First-principles data

compound; case; functional; remark; substitution energy E_sub [eV]
zinc-blende calcium sulphide; phosphorus incorporated on the sulfur sublattice (PS), substituted fraction x = 1/16; WC; doubtful: it includes the strain energy of another functional's geometry; 3.7